monoclinic HfO2 [P21/c], point defect C_O, O site surrounded by 3 Hf atoms averaging 2.08 Å away, m_tot(q = +2) = 0 μB, m_tot(q = +1) = 1 μB, q = +2 not in its ground-state configuration
functional: HSE06
remark: one charge is never the lowest (negative U); the spin is unsure; a lower electronic state was found; the host also self-traps holes; such energies were too low in their lab check
vertical optical emission energy, defect to valence band, charge +1 before capture: 1.51 eV
Franck-Condon photoionization energy for hole release from charge +2: 3.98 eV

β-Si3N4 [P63/m], interstitial N, net spin 1 μB at charge 0 and 0 μB at charge -1, in a metastable form at charge 0
functional: DD-r²SCAN
remark: such values missed their lab check
vertical transition energy for radiative electron capture, initial charge state 0: 2.79 eV
vertical photoionisation energy for electron release from charge state -1: 6.08 eV
vertical optical emission energy, defect to valence band, charge -1 before capture: 0.87 eV
Franck-Condon photoionization energy for hole release from charge 0: 4.16 eV